At the DD-PBE0 on HSE06 geometries level, Al on Zr's site next to Ta on Zr's site in monoclinic ZrO2 (space group P21/c) (charge -1, spin 1/2, about C1 symmetry, nucleus: Zr with 7 O at 2.04 to 2.28 Å, 3.4 Å from the atom with the most spin) (remark: hardly checked against measurements for such a metal; the isotropic part lacks core polarization) shows a Zr-91 spin-dipolar hyperfine constant A_dip (A∥ = A_iso + 2A_dip) of 0.61 MHz.